First-principles data

1. C in place of one Si atom 2.5 Å below the Ni/Si-terminated NiSi(111) surface, axes b < a < c: RPBE on rescaled rev-vdW-DF2 geometries (remark: the same calculation in rev-vdW-DF2 missed its lab check on pure metals; metastable, as a structure with a displaced host atom lies lower) ΔE_sub for C replacing Si, with μ(C) = E(CH4, gas) − 2 E(H2, gas) and μ(Si) = E(solid Si) per atom 4.47 eV, segregation energy E_seg with respect to the same type of site at a depth of 4.9 Å (negative if this site is favoured) -0.17 eV
2. Al in Fm-3m, Se on Al's site at the intrinsic stacking fault on (111): r2SCAN (VASP) relaxation volume at a bulk-like site far from the fault plane 6.0 Å3